Computed values

monoclinic W₂Mo₇Pt₃ (Pm), substitutional hafnium on the tungsten site (site 2 of 2), site fraction 1/4 by r²SCAN+SOC (remark: doubtful: it includes the strain energy of another functional's geometry) => substitution energy E_sub -0.79 eV
trigonal CdSb₂ (P-3m1), substitutional phosphorus on the antimony site, site fraction 1/18 by PBEsol => substitution energy E_sub 0.28 eV
NbMo₂Se₄Te₂, substitutional tungsten on the molybdenum site (next to 6 Se) in a sheet, site fraction 1/6 by N12 (remark: doubtful: it includes the strain energy of another functional's geometry) => substitution energy E_sub 0.47 eV
tetragonal NbW₃Si₈ (P4/mmm), substitutional antimony on the silicon site (site 4 of 4), site fraction 1/32 by HSE06 (remark: doubtful: it includes the strain energy of another functional's geometry) => substitution energy E_sub 1.55 eV